A Sn-for-Al substitution (SnAl) (site 2 of 4) in ordered Ba0.25Ca0.75Al2 in #8 (site fraction 1/24) was studied in SG4, where its D(E) averaged from about 0.4 eV below to about 0.4 eV above E_F equals 0.509 states/eV per atom. An Al-for-Co substitution (AlCo) (site 2 of 5) in Co5Pd2Ni in #160 (x_Al = 20%) was studied in DFT-r2SCAN, where its D(E) averaged from about 0.4 eV below to about 0.4 eV above E_F equals 0.887 states/eV per atom, its spin polarization near the Fermi level equals -63.93 %, its total magnetic moment per cell equals 8.295 μ_B and its maximum local spin moment equals 1.994 μ_B. Within vdW-DF2, Te substituting for S (6-fold site) in ikunolite (Bi4S3) in R-3m (1 in 12) is found to have a D(E) averaged from about 0.4 eV below to about 0.4 eV above E_F of 0.205 states/eV per atom. Y3HfNi8 in #160 was studied in BEEF-vdW, where its D(E) averaged from about 0.4 eV below to about 0.4 eV above E_F equals 0.688 states/eV per atom. Within DFT-r2SCAN, a Pb-for-Ti substitution (PbTi) (10-fold site) in Ti3Cu4 in #139 (site fraction 1/15) is found to have a D(E) averaged from about 0.4 eV below to about 0.4 eV above E_F of 0.446 states/eV per atom, a total magnetic moment per cell of 0.000 μ_B and a maximum local spin moment of 0.000 μ_B. A neutral Pt vacancy (site 3 of 5) in NbMnPt14 in P4/mmm (32-atom cell) was studied in DFT-PBEsol, where its D(E) averaged from about 0.4 eV below to about 0.4 eV above E_F equals 1.094 states/eV per atom, its spin polarization near the Fermi level equals 7.26 % and its maximum local spin moment equals 3.710 μ_B. Within DFT-r2SCAN, Hf substituting for V in Ti5VC3 in Cmmm (1 in 4) is found to have a D(E) averaged from about 0.4 eV below to about 0.4 eV above E_F of 0.595 states/eV per atom. Cu6ZnGa in #187 was studied in DFT-HSE06, where its D(E) averaged from about 0.4 eV below to about 0.4 eV above E_F equals 0.229 states/eV per atom.